Calculated properties

We ran r²SCAN on an O atom (bonded to 1 In, 1 Ga and 1 Zn at 1.81 to 2.11 Å) (the higher in coupling of 2 such) in amorphous In-Ga-Zn oxide (In:Ga:Zn = 1:2:1) (defect-free, quenched sample 7) (remark: such values missed their lab check; a learned potential made the glass) and found that its quadrupole coupling C_Q of ¹⁷O is 5.23 MHz and its field-gradient asymmetry η is 0.47.
We ran r²SCAN on an O atom (of a hydroxyl; neighbours Zn at 1.98 Å (which has 4 O), Zn at 1.98 Å (4 O), Zn at 2.15 Å (5 O); H at 0.972 Å; 0.97 Å from the defect) at interstitial H (charge -1; as a hydroxyl; nearest metals Zn at 2.4 Å, Zn at 2.5 Å, Zn at 2.5 Å, Zn at 2.8 Å and Zn at 3.1 Å) in Ga-Zn-O in the amorphous phase (Ga:Zn at. ratio 1:5) (remark: such values missed their lab check; a learned potential made the glass; it may ionize in a larger cell; metals trap two of the electrons, and in HSE06 such forms are almost never as stable as charge +1) and found that its quadrupole coupling C_Q of ¹⁷O is -6.25 MHz and its field-gradient asymmetry η is 0.29.
When an O atom (of a hydroxyl; neighbours Ga at 1.83 Å (which has 4 O), Zn at 1.97 Å (5 O); H at 1.002 Å; 1.0 Å from the defect) at interstitial H (charge -1; as a hydroxyl; nearest metals Ga at 2.4 Å, Zn at 2.4 Å, In at 2.5 Å, In at 2.8 Å and Ga at 3.3 Å) in amorphous InGaZnO4 (cooled at 3 K/ps) is calculated with HSE06 on r2SCAN geometries (remark: such values missed their lab check; a learned potential made the glass; it may ionize in a larger cell; metals trap two of the electrons, and in HSE06 such forms are almost never as stable as charge +1; includes a lasting rearrangement of the glass), the quadrupole coupling C_Q of ¹⁷O is 6.09 MHz and the field-gradient asymmetry η is 0.56.
When an O atom (bonded to 2 Ga and 2 Zn; 3.10 Å from the defect) at an O vacancy (charge +2; the missing O was bonded to 1 Ga and 2 Zn; nearest metals Zn at 1.9 Å, Ga at 2.4 Å, Zn at 2.4 Å, Ga at 2.7 Å and Zn at 2.8 Å) in Ga-Zn-O in the amorphous phase (Ga:Zn at. ratio 1:1) is calculated with LAK on r2SCAN geometries (remark: such values missed their lab check; a learned potential made the glass), the quadrupole coupling C_Q of ¹⁷O is -2.16 MHz.
When an O atom (bonded to 1 In and 2 Ga; 3.36 Å from the defect) at an O vacancy (charge 0; the missing O was bonded to 1 In and 2 Ga; nearest metals In at 1.4 Å, Ga at 1.8 Å, Ga at 2.3 Å, In at 3.5 Å and In at 3.5 Å) in amorphous In-Ga-Zn oxide (In:Ga:Zn = 3:1:1) is calculated with r²SCAN (remark: such values missed their lab check; a learned potential made the glass; it may ionize in a larger cell), the quadrupole coupling C_Q of ¹⁷O is 5.70 MHz and the field-gradient asymmetry η is 0.48.
We ran LAK on r2SCAN geometries on an O atom (bonded to 4 In; 2.49 Å from the defect) at interstitial H (charge +1; as a hydroxyl; nearest metals In at 2.6 Å, In at 2.6 Å, Zn at 2.7 Å, Zn at 2.7 Å and In at 3.0 Å) in amorphous In-Ga-Zn oxide (In:Ga:Zn = 5:1:6) (remark: such values missed their lab check; a learned potential made the glass) and found that its quadrupole coupling C_Q of ¹⁷O is -1.39 MHz.
When an O atom (bonded to 3 Ga at 1.78 to 1.92 Å) in amorphous Ga₂O₃ (no defects, quench #5) is calculated with HSE06 on r2SCAN geometries (remark: such values missed their lab check; a learned potential made the glass), the quadrupole coupling C_Q of ¹⁷O is 5.54 MHz.
We ran r²SCAN on an O atom (bonded to 1 Ga and 3 Zn at 1.90 to 2.03 Å) in Ga-Zn-O in the amorphous phase (Ga:Zn at. ratio 2:1) (no defects, quench #6) (remark: such values missed their lab check; a learned potential made the glass) and found that its quadrupole coupling C_Q of ¹⁷O is -3.21 MHz and its field-gradient asymmetry η is 0.79.
When an O atom (bonded to 2 In and 2 Zn; 3.35 Å from the defect) at an O vacancy (charge 0; the missing O was bonded to 2 In and 2 Zn; nearest metals Zn at 2.1 Å, Zn at 2.2 Å, In at 2.3 Å, In at 2.6 Å and Zn at 3.3 Å) in In-Zn-O in the amorphous phase (In:Zn at. ratio 1:2) is calculated with r²SCAN (remark: such values missed their lab check; a learned potential made the glass), the quadrupole coupling C_Q of ¹⁷O is 2.86 MHz and the field-gradient asymmetry η is 0.86.
We ran HSE06 on r2SCAN geometries on an O atom (bonded to 4 Zn; 2.92 Å from the defect) at an O vacancy holding one H (charge -1; as H on metal; the missing O was bonded to 1 In and 3 Zn; nearest metals Zn at 1.9 Å, Zn at 2.0 Å, Zn at 2.1 Å, In at 2.6 Å and Zn at 3.1 Å) in In-Zn-O in the amorphous phase (In:Zn at. ratio 1:5) (remark: such values missed their lab check; a learned potential made the glass; metals trap two of the electrons, and in HSE06 such forms are almost never as stable as charge +1) and found that its quadrupole coupling C_Q of ¹⁷O is 0.69 MHz.
We ran LAK on r2SCAN geometries on an O atom (bonded to 3 In; to 4 In without the defect; 3.27 Å from the defect) at interstitial H (charge -1; as a hydroxyl; nearest metals Zn at 2.3 Å, Zn at 2.5 Å, In at 2.8 Å, Zn at 3.3 Å and In at 3.3 Å) in In-Zn-O in the amorphous phase (In:Zn at. ratio 1:1) (remark: such values missed their lab check; a learned potential made the glass; it may ionize in a larger cell; metals trap two of the electrons, and in HSE06 such forms are almost never as stable as charge +1) and found that its quadrupole coupling C_Q of ¹⁷O is 4.15 MHz.
We ran HSE06 on r2SCAN geometries on an O atom (bonded to 3 In and 1 Zn at 1.91 to 2.38 Å) in non-crystalline In–Ga–Zn oxide with [In]:[Ga]:[Zn] = 5:1:3 (no defects, quench #5) (remark: such values missed their lab check; a learned potential made the glass) and found that its quadrupole coupling C_Q of ¹⁷O is 1.98 MHz.
We ran r²SCAN on an O atom (bonded to 2 In and 2 Ga; 3.40 Å from the defect) at an O vacancy (charge 0; the missing O was bonded to 2 In and 1 Ga; nearest metals Ga at 1.6 Å, In at 2.0 Å, In at 2.6 Å, In at 3.1 Å and In at 3.4 Å) in In-Ga-O in the amorphous phase (In:Ga at. ratio 2:1) (remark: such values missed their lab check; a learned potential made the glass) and found that its quadrupole coupling C_Q of ¹⁷O is 2.37 MHz and its field-gradient asymmetry η is 0.77.
When an O atom (bonded to 4 In at 2.10 to 2.18 Å) in amorphous In2O3 (defect-free, quenched sample 6) is calculated with HSE06 on r2SCAN geometries (remark: such values missed their lab check; a learned potential made the glass), the quadrupole coupling C_Q of ¹⁷O is 2.27 MHz.
When an O atom (bonded to 3 Ga; 3.64 Å from the defect) at interstitial H (charge -1; as a hydroxyl; nearest metals Ga at 2.4 Å, Ga at 2.5 Å, Ga at 2.6 Å, Ga at 3.1 Å and Ga at 3.2 Å) in Ga-Zn-O in the amorphous phase (Ga:Zn at. ratio 5:1) is calculated with LAK on r2SCAN geometries (remark: such values missed their lab check; a learned potential made the glass; metals trap two of the electrons; includes a lasting rearrangement of the glass), the quadrupole coupling C_Q of ¹⁷O is 6.72 MHz.
When an O atom (bonded to 2 Ga and 1 Zn; 3.13 Å from the defect) at interstitial H (charge -1; as H on metal; nearest metals Zn at 1.6 Å, Zn at 2.0 Å, Zn at 2.7 Å, Zn at 2.9 Å and Zn at 3.0 Å) in amorphous Ga-Zn oxide (Ga:Zn = 1:2) is calculated with HSE06 on r2SCAN geometries (remark: such values missed their lab check; a learned potential made the glass; usually not the lowest form at this charge; includes a lasting rearrangement of the glass), the quadrupole coupling C_Q of ¹⁷O is 5.33 MHz.
When an O atom (bonded to 3 In and 1 Ga; to 3 In without the defect; 2.28 Å from the defect) at interstitial H (charge -1; as a hydroxyl; nearest metals In at 2.5 Å, In at 2.5 Å, In at 2.6 Å, In at 2.8 Å and Ga at 3.0 Å) in In-Ga-O in the amorphous phase (In:Ga at. ratio 1:1) is calculated with LAK on r2SCAN geometries (remark: such values missed their lab check; a learned potential made the glass; metals trap two of the electrons, and in HSE06 such forms are almost never as stable as charge +1; includes a lasting rearrangement of the glass), the quadrupole coupling C_Q of ¹⁷O is -3.38 MHz.
When an O atom (bonded to 2 In and 1 Zn; 1.74 Å from the defect) at interstitial H (charge +1; as a hydroxyl; nearest metals Zn at 2.3 Å, In at 2.6 Å, In at 2.7 Å, In at 2.8 Å and In at 3.0 Å) in In-Zn-O in the amorphous phase (In:Zn at. ratio 2:1) is calculated with r²SCAN (remark: such values missed their lab check; a learned potential made the glass), the quadrupole coupling C_Q of ¹⁷O is 4.45 MHz and the field-gradient asymmetry η is 0.19.
When an O atom (bonded to 2 In and 1 Ga; 3.49 Å from the defect) at an O vacancy (charge +2; the missing O was bonded to 2 In and 1 Zn; nearest metals In at 2.3 Å, Zn at 2.6 Å, Zn at 2.8 Å, In at 2.9 Å and Zn at 3.2 Å) in non-crystalline In–Ga–Zn oxide with [In]:[Ga]:[Zn] = 2:1:2 is calculated with LAK on r2SCAN geometries (remark: such values missed their lab check; a learned potential made the glass), the quadrupole coupling C_Q of ¹⁷O is 5.04 MHz.
We ran HSE06 on r2SCAN geometries on an O atom (bonded to 3 In and 1 Ga; to 2 In and 1 Ga without the defect; 3.03 Å from the defect) at an O vacancy (charge +2; the missing O was bonded to 2 In and 1 Ga; nearest metals Ga at 1.3 Å, In at 2.4 Å, In at 2.5 Å, Zn at 2.9 Å and In at 3.3 Å) in amorphous In-Ga-Zn oxide (In:Ga:Zn = 10:1:1) (remark: such values missed their lab check; a learned potential made the glass; includes a lasting rearrangement of the glass) and found that its quadrupole coupling C_Q of ¹⁷O is 3.01 MHz.
We ran r²SCAN on an O atom (bonded to 1 In, 1 Ga and 1 Zn at 1.79 to 2.09 Å) in amorphous In-Ga-Zn oxide (In:Ga:Zn = 1:4:1) (defect-free, quenched sample 5) (remark: such values missed their lab check; a learned potential made the glass) and found that its quadrupole coupling C_Q of ¹⁷O is 3.75 MHz and its field-gradient asymmetry η is 0.80.
We ran r²SCAN on an O atom (bonded to 3 In and 1 Zn; 2.96 Å from the defect) at an O vacancy (charge +2; the missing O was bonded to 3 In and 1 Zn; nearest metals Zn at 1.3 Å, In at 2.3 Å, In at 2.4 Å, In at 2.9 Å and Zn at 3.2 Å) in amorphous In-Zn oxide (In:Zn = 5:1) (remark: such values missed their lab check; a learned potential made the glass; includes a lasting rearrangement of the glass) and found that its quadrupole coupling C_Q of ¹⁷O is 4.61 MHz and its field-gradient asymmetry η is 0.86.
When an O atom (bonded to 2 In and 2 Zn; 2.67 Å from the defect) at an O vacancy with one H 2.1 Å away (charge -1; as H on metal; the missing O was bonded to 2 Ga and 1 Zn; the metals nearest to the vacant site are Ga at 1.6 Å, Zn at 1.9 Å, Ga at 1.9 Å, Ga at 2.7 Å and Zn at 3.4 Å) in non-crystalline In–Ga–Zn oxide with [In]:[Ga]:[Zn] = 2:1:1 is calculated with LAK on r2SCAN geometries (remark: such values missed their lab check; a learned potential made the glass; it may ionize in a larger cell; metals trap two of the electrons, and in HSE06 such forms are almost never as stable as charge +1), the quadrupole coupling C_Q of ¹⁷O is -3.16 MHz.
When an O atom (bonded to 2 In and 1 Ga; 3.16 Å from the defect) at an O vacancy holding two H (charge +2; as one H on metal and a hydroxyl; the missing O was bonded to 2 In and 1 Ga; nearest metals Ga at 1.8 Å, In at 2.1 Å, In at 2.5 Å, Ga at 2.9 Å and Zn at 3.1 Å) in non-crystalline In–Ga–Zn oxide with [In]:[Ga]:[Zn] = 2:3:1 is calculated with LAK on r2SCAN geometries (remark: such values missed their lab check; a learned potential made the glass), the quadrupole coupling C_Q of ¹⁷O is 3.68 MHz.
When an O atom (bonded to 2 In and 1 Zn; 3.43 Å from the defect) at an O vacancy (charge 0; the missing O was bonded to 2 In and 2 Zn; nearest metals Zn at 1.6 Å, In at 1.9 Å, In at 2.4 Å, Zn at 2.6 Å and Ga at 3.3 Å) in amorphous In-Ga-Zn oxide (In:Ga:Zn = 1:1:2) is calculated with r²SCAN (remark: such values missed their lab check; a learned potential made the glass), the quadrupole coupling C_Q of ¹⁷O is 4.03 MHz and the field-gradient asymmetry η is 0.78.
We ran HSE06 on r2SCAN geometries on an O atom (bonded to 2 Ga and 1 Zn; 2.77 Å from the defect) at an O vacancy holding one H (charge -1; as H on metal; the missing O was bonded to 4 Zn; nearest metals Zn at 1.6 Å, Zn at 1.8 Å, Zn at 1.8 Å, Zn at 2.3 Å and Zn at 3.1 Å) in amorphous In-Ga-Zn oxide (In:Ga:Zn = 1:3:6) (remark: such values missed their lab check; a learned potential made the glass; metals trap two of the electrons, and in HSE06 such forms are almost never as stable as charge +1) and found that its quadrupole coupling C_Q of ¹⁷O is 5.72 MHz.
When an O atom (bonded to 2 In and 2 Ga; 4.00 Å from the defect) at an O vacancy with one H 6.8 Å away (charge +1; as H on metal; the missing O was bonded to 2 In, 1 Ga and 1 Zn; the metals nearest to the vacant site are Zn at 1.9 Å, In at 1.9 Å, Ga at 2.3 Å, In at 2.5 Å and In at 3.4 Å) in non-crystalline In–Ga–Zn oxide with [In]:[Ga]:[Zn] = 3:2:1 is calculated with r²SCAN (remark: such values missed their lab check; a learned potential made the glass; includes a lasting rearrangement of the glass), the quadrupole coupling C_Q of ¹⁷O is -3.58 MHz and the field-gradient asymmetry η is 0.83.
We ran r²SCAN on an O atom (bonded to 4 In; 2.76 Å from the defect) at an O vacancy (charge +2; the missing O was bonded to 2 In and 2 Ga; nearest metals Ga at 2.0 Å, Ga at 2.1 Å, In at 2.6 Å, In at 2.7 Å and In at 3.6 Å) in In-Ga-O in the amorphous phase (In:Ga at. ratio 3:1) (remark: such values missed their lab check; a learned potential made the glass) and found that its quadrupole coupling C_Q of ¹⁷O is 1.94 MHz and its field-gradient asymmetry η is 0.42.
When an O atom (bonded to 3 Ga; 3.64 Å from the defect) at interstitial H (charge +1; as a hydroxyl; nearest metals Ga at 2.3 Å, Ga at 2.5 Å, Ga at 2.6 Å, Ga at 3.0 Å and Ga at 3.2 Å) in In-Ga-O in the amorphous phase (In:Ga at. ratio 1:5) is calculated with r²SCAN (remark: such values missed their lab check; a learned potential made the glass), the quadrupole coupling C_Q of ¹⁷O is 6.12 MHz and the field-gradient asymmetry η is 0.25.
We ran r²SCAN on an O atom (bonded to 2 In and 1 Zn; 3.60 Å from the defect) at interstitial H (charge -1; as H on metal; nearest metals Zn at 1.6 Å, In at 1.9 Å, Ga at 2.8 Å, In at 2.9 Å and Ga at 3.0 Å) in amorphous In-Ga-Zn oxide (In:Ga:Zn = 4:1:1) (remark: such values missed their lab check; a learned potential made the glass; usually not the lowest form at this charge; includes a lasting rearrangement of the glass) and found that its quadrupole coupling C_Q of ¹⁷O is 5.65 MHz and its field-gradient asymmetry η is 0.80.
When an O atom (bonded to 1 In and 3 Ga at 1.94 to 2.29 Å) in In-Ga-O in the amorphous phase (In:Ga at. ratio 1:2) (no defects, quench #3) is calculated with r²SCAN (remark: such values missed their lab check; a learned potential made the glass), the quadrupole coupling C_Q of ¹⁷O is 3.17 MHz and the field-gradient asymmetry η is 0.41.
We ran LAK on r2SCAN geometries on an O atom (bonded to 2 In and 2 Zn; to 2 In and 1 Zn without the defect; 2.86 Å from the defect) at an O vacancy holding one H (charge -1; as H on metal; the missing O was bonded to 1 In, 1 Ga and 2 Zn; nearest metals Ga at 2.0 Å, Zn at 2.1 Å, Zn at 2.1 Å, In at 2.5 Å and Ga at 3.3 Å) in non-crystalline In–Ga–Zn oxide with [In]:[Ga]:[Zn] = 3:1:2 (remark: such values missed their lab check; a learned potential made the glass; it may ionize in a larger cell; metals trap two of the electrons, and in HSE06 such forms are almost never as stable as charge +1) and found that its quadrupole coupling C_Q of ¹⁷O is 2.18 MHz.